Task: estimate the DFT (r2SCAN) result for InRh2Sc (space group Fm-3m).
Answer: bulk modulus K 166 GPa

Task: estimate the DFT (r2SCAN) result for NdFeSi (space group P4/nmm).
Answer: bulk modulus K 78 GPa

Task: estimate the DFT (r2SCAN) result for BaSr2B2O6 (space group C2/m).
Answer: bulk modulus K 49 GPa

Q: What does DFT (r2SCAN) give for Sm3Rh4Sn13 (space group Pm-3n)?
A: The bulk modulus K is 93 GPa.

Q: What does r2SCAN+U give for CrGeIrO6 (space group P42nm)?
A: The bulk modulus K is 251 GPa.

Task: estimate the DFT (r2SCAN) result for PtTiZr2 (space group P4/mmm).
Answer: bulk modulus K 130 GPa

Q: What does DFT (r2SCAN) give for Ru5V4Ge (space group P4/mmm)?
A: The bulk modulus K is 246 GPa.

Task: estimate the DFT (r2SCAN) result for K2Tl2PtO6 (space group C2/m).
Answer: bulk modulus K 71 GPa